First-principles data

| formula | symmetry | method | frequency of the lowest Γ-point optical mode (negative values denote imaginary frequencies) [cm-1] |
|---|---|---|---|
| LaClBrI | R3m | rVV10 | 66.94 |